Computed values

AlN, Ca-Ti pair (CaAl–TiAl), charge +1, spin 1/2, about C1 symmetry, nucleus: Al with 4 N at 1.85 to 1.90 Å, 1.9 Å from the atom with the most spin, the higher in isotropic coupling's size of 2 such / hybrid DFT (HSE06) (remark: the isotropic part lacks core polarization) / ²⁷Al principal hyperfine constant A_ii (smallest in magnitude): -26.8 MHz / principal ²⁷Al hyperfine coupling of second-largest magnitude: -29.0 MHz / principal ²⁷Al hyperfine coupling of largest magnitude: -29.8 MHz